DFT results

1. cubic Cs2PbSnCl6 (Fm-3m): PET-MAD-S 1.6 (machine-learned potential) shear modulus (Hill average) 9.60 GPa, Young's modulus (Hill average) 25.42 GPa, elastic constant C11 51.38 GPa, elastic constant C12 10.50 GPa, elastic constant C44 5.47 GPa, highest zone-centre vibration of the computed cell 258.5 cm⁻¹
2. cubic Li6ZnCl8 (Fm-3m), neutral interstitial F atom, calculated in a cell of 30 atoms: HSE06@PBE calculated widest gap near the Fermi level 3.472 eV, calculated gap between filled and empty levels 1.923 eV, net spin moment of the cell 1 μB, largest spin moment on one atom 0.245 μB
3. Be2PI (R3m), sheet, 1 layer: r²SCAN+D3(BJ)-ATM cleavage energy 0.30 J/m²
4. orthorhombic B3P2N (Cmcm): r²SCAN (remark: doubtful: it includes the strain energy of another functional's geometry) formation energy -0.37 eV per atom
5. double perovskite LiBa2ReO6: SevenNet-l3i5 (machine-learned potential) volume 14.0 Å³ per atom
6. LaMn2Ge2 (I4/mmm), (101) surface, 7.6 Å film: GGA-PBEsol (remark: doubtful: it includes the strain energy of another functional's geometry) surface energy 1.62 J/m²
7. cubic Nb6AlIn (Pm-3): TPSS volume 17.9 Å³ per atom
8. stannite copper cadmium tin selenide, neutral native Sn interstitial, 32-atom simulation cell, with respect to the elemental phases: vdW-DF-cx (remark: doubtful: it includes the strain energy of another functional's geometry) formation energy 2.16 eV